Simulation summary

pristine W(110) compared to a-TiO$_{2}$ with a surface OH density of 4.1 per nm², initial uptake of tetrakis(dimethylamido)hafnium after the inhibitor 3-hexyne (100 Pa; a layer with a one-molecule gap in each cell wherever it stays), precursor at 10 Pa / transition-state theory on optB88-vdW//r²SCAN+rVV10 (no better than guessing on published processes) (remark: r2SCAN+rVV10 missed its lab check on sticking probabilities; first steps on ideal surfaces, not a film's selectivity; one patch of a glass that a learned potential made; this approach missed its lab check on selectivity; uptake on TiO2 is rough; uptake on W(110) is rough) / log10 of the uptake rate on W(110) over that on TiO2 (150 °C): -7.8 / log10 of the uptake rate on W(110) over that on TiO2 (250 °C): -8.4 / log10 of the uptake rate on W(110) over that on TiO2 (350 °C): -8.7